First-principles data

formula, case, theory, DMFT lasting moment m averaged over the Mn sites [μ_B]
ilmenite-type sodium manganese trichloride, "double counting: following, kelvin: 600", PBEsol+DMFT at 600 K, 4.9